DFT results

Formula & Theory & Remark & Thermochemical onset at 0 K [eV] \\
\hline
gas-phase dissociative ionization e⁻ + MoO2Et → Mo(O)Et + O⁺ + 2 e⁻ & PBE0-D3(BJ)//ωB97X-D3(BJ) & not checked against measurements & 20.42 \\